Simulation summary

ZrGaKBr6 [P-31c, trigonal]
functional: r²SCAN+rVV10
average Bader charge of K: 0.86 e
average Bader charge of Ga: 0.72 e
average Bader charge of Zr: 2.26 e
average Bader charge of Br: -0.64 e

Cs3VO3S [P21/m]
functional: HSE06
calculated E_gap: 4.34 eV

In2Mg3S6 [R3, rhombohedral]
functional: r²SCAN+rVV10
splitting of the top two valence bands: 0.40 eV

VNb2CeO8 [Cmmm, orthorhombic]
functional: r²SCAN+U
magnetic moment on the cerium atom: 0.69 Bohr magnetons
magnetic moment on the niobium atom: 0.10 Bohr magnetons
magnetic moment on the vanadium atom: 1.50 Bohr magnetons

Pt4PdCa2Sb3 [P-4m2, tetragonal]
functional: r2SCAN
position of the reflectivity dip: 410 nm
dip reflectance: 35 %

GaCo3La3 [Cmcm, orthorhombic]
functional: r2SCAN
minimum Co–Co interatomic distance: 2.32 Å
minimum cobalt–gallium bond distance d_min: 2.51 Å
minimum lanthanum–cobalt bond distance d_min: 2.86 Å

ZrY2N3 [I4/mmm, tetragonal]
functional: r2SCAN
average Bader charge of Y: 1.89 e
average Bader charge of Zr: 2.10 e
average Bader charge of N: -1.96 e

MnAl2TeO8 [Cmmm]
functional: HSE06
calculated E_gap: 2.95 eV

MgCoB4 [Pbam]
functional: r2SCAN
cell volume per atom: 8.4 Å³ per atom

AgPt3Ca4 [Pmm2, orthorhombic]
functional: r2SCAN
formation energy: -0.81 eV per atom

V2O4F [Cc, monoclinic]
functional: HSE06
largest sphere-integrated V moment magnitude: 0.71 Bohr magnetons
largest sphere-integrated O moment magnitude: 0.11 Bohr magnetons

SnV6As [Pm-3, cubic]
functional: r2SCAN
elastic constant C11: 357 GPa
elastic constant C12: 104 GPa
elastic constant C44: 71.8 GPa

ZnPt4Ba2Ge3 [P-4m2, tetragonal]
functional: r2SCAN
minimum platinum–germanium bond distance d_min: 2.57 Å
minimum platinum–zinc bond distance d_min: 2.59 Å
minimum barium–zinc bond distance d_min: 3.38 Å

SnRbIO6 [P6_322, hexagonal]
functional: r2SCAN
bulk modulus K: 53 GPa

V2CoBaO8 [P-3, trigonal]
functional: r²SCAN+U
elastic constant C11: 89.7 GPa
elastic constant C12: 8.6 GPa
elastic constant C13: 32.7 GPa
elastic constant C33: 88.9 GPa
elastic constant C44: 45.8 GPa
elastic constant C14: 5.0 GPa

IrNiZr [Imma, orthorhombic]
functional: r2SCAN
calculated E_g^SOC: 0.00 eV